Computed values

cadmium carbodiimide (CdCN2) (R-3m), cadmium-site scandium (Sc_Cd), substituted fraction x = 1/13 by DFT-r2SCAN (remark: doubtful) -> substitution energy -3.22 eV
Zr2Ti3VC6 (P4/mmm), Nb substituting for Ti (site 2 of 2), 1 in 12 by DFT-r2SCAN -> substitution energy 0.17 eV
B1 cadmium monoxide, oxygen-site nitrogen (N_O), substituted fraction x = 1/16 by DFT-r2SCAN -> substitution energy 4.85 eV
CoMoTi2 (Fm-3m), titanium-site hafnium (Hf_Ti), substituted fraction x = 1/16 by MS0 (remark: doubtful: it includes the strain energy of another functional's geometry) -> substitution energy 0.21 eV
AlY4Zn3 (Pmmm), yttrium-site hafnium (Hf_Y) (next to 2 Al and 6 Zn), substituted fraction x = 1/16 by DFT-r2SCAN -> substitution energy 0.73 eV
HfZrS2Se2, Te substituting for S (next to 2 Hf and 1 Zr) in a sheet, 1 in 12 by PET-MAD-S 1.6 (machine-learned potential) -> substitution energy 1.18 eV
Ba2O5W (Pnma), tungsten-site molybdenum (Mo_W), substituted fraction x = 1/4 by DFT-HSE06 (remark: doubtful: it includes the strain energy of another functional's geometry) -> substitution energy 0.91 eV
CuMgNiSc (F-43m), scandium-site hafnium (Hf_Sc), substituted fraction x = 1/8 by DFT-r2SCAN -> substitution energy 0.04 eV
In3N8Sc3Y2 (C2/m), nitrogen-site phosphorus (P_N) (site 3 of 5), substituted fraction x = 1/16 by DFT (LDA) (remark: doubtful: it includes the strain energy of another functional's geometry) -> substitution energy 3.04 eV
silicon(IV) oxide (SiO2) (P1), oxygen-site selenium (Se_O) (site 8 of 8), substituted fraction x = 1/40 by DFT-PBEsol -> substitution energy 4.29 eV
Fe5Si (P4/mmm), silicon-site lead (Pb_Si), substituted fraction x = 1/4 by DFT-PBEsol -> substitution energy 4.28 eV
Bi4GeTe7 (P-3m1), tellurium-site selenium (Se_Te) (site 3 of 4), substituted fraction x = 1/21 by MACE-MPA-0 (machine-learned potential) (remark: doubtful: it includes the strain energy of another functional's geometry) -> substitution energy -0.10 eV
Ruddlesden–Popper Sr3Ti2O7 (I4/mmm), Au substituting for Ti, 1 in 8 by r²SCAN+D3(BJ) (remark: doubtful: it includes the strain energy of another functional's geometry) -> substitution energy 11.51 eV
zinc-blende magnesium selenide (F-43m), magnesium-site molybdenum (Mo_Mg), substituted fraction x = 1/27 by r²SCAN+D3(BJ) (remark: doubtful: it includes the strain energy of another functional's geometry) -> substitution energy 4.80 eV
TiMo2Si2C5 (R3m), Ta substituting for Ti, 1 in 4 by r²SCAN+SOC -> substitution energy 0.48 eV
Au3BaGa2 (P6/mmm), gold-site platinum (Pt_Au), substituted fraction x = 1/18 by DFT-r2SCAN -> substitution energy -0.63 eV
AlVO4 (F-43m), Ru substituting for V, 1 in 4 by DFT-PBEsol -> substitution energy 7.60 eV
AsGe2Hg2P3 (C2), phosphorus-site silicon (Si_P) (site 2 of 2), substituted fraction x = 1/12 by SevenNet-l3i5 (machine-learned potential) -> substitution energy 0.65 eV
Al4As3GaSb2 (I-4m2), aluminum-site tin (Sn_Al) (site 1 of 2), substituted fraction x = 1/20 by r²SCAN+D3(BJ) (remark: doubtful: it includes the strain energy of another functional's geometry) -> substitution energy 1.51 eV
Nb2Mn3Pt (R-3m), Pd substituting for Pt, 1 in 4 by SevenNet-0 (machine-learned potential) -> substitution energy 0.78 eV
copper monoxide (CuO) (P42/mmc), copper-site gold (Au_Cu), substituted fraction x = 1/16 by MACE-MPA-0 (machine-learned potential) -> substitution energy 1.26 eV
Pd5Pt (P-6m2), palladium-site iron (Fe_Pd) (site 2 of 3), substituted fraction x = 1/45 by r²SCAN+rVV10 (remark: doubtful: it includes the strain energy of another functional's geometry) -> substitution energy -1.62 eV
GaIn2P2Sb (I-4m2), indium-site cadmium (Cd_In), substituted fraction x = 1/10 by DFT-PBEsol -> substitution energy 0.27 eV
barium tellurate (BaTeO4) (P21/c), oxygen-site selenium (Se_O) (site 3 of 4), substituted fraction x = 1/32 by MACE-MPA-0 (machine-learned potential) (remark: doubtful) -> substitution energy 3.62 eV